First-principles data

PBEsol predicts that Cu2CdSiSe2Te2 (C2) has an average Cu-site bond length (4 nearest neighbors) of 2.468 angstrom.